DFT results

transition-state theory on r²SCAN+rVV10 run on bare Ru(0001), reaction [C2H5O]* + Ru(EtCp)2 → EtCp* + [C2H5O]Ru(EtCp) (Ru(EtCp)2 = bis(ethylcyclopentadienyl)ruthenium) at a full inhibitor layer of ethanol (bound by EtOH → C2H5O* + ½ H2; 5.7 per nm²), 1.57 nm² cell, gas at 10 Pa (remark: not checked against measurements; from a constrained structure, not a true saddle; the top may be a constrained point on the way into the layer; with estimated vibrations) finished: log10 of the attempt frequency for reaction from the adsorbed state in s⁻¹ at 250 °C = 12.8, log10(k/s⁻¹) from the adsorbed state at 250 °C = -12.0
transition-state theory on r²SCAN+rVV10 run on bare W(110) slab, reaction [C2H3O2]* + MoCp2H2 → H* + [C2H3O2]MoH(C5H5)2* (MoCp2H2 = bis(cyclopentadienyl)dihydridomolybdenum) at a full inhibitor layer of acetic acid (bound by AcOH → C2H3O2* + ½ H2; 7.4 per nm²), less one molecule per cell,, 10 Pa gas pressure, 1.48 nm² cell (remark: not checked against measurements; from a constrained structure, not a true saddle; with estimated vibrations) finished: log10 of the attempt frequency for reaction from the adsorbed state in s⁻¹ at 250 °C = 12.2, log10(k/s⁻¹) from the adsorbed state at 250 °C = -62.2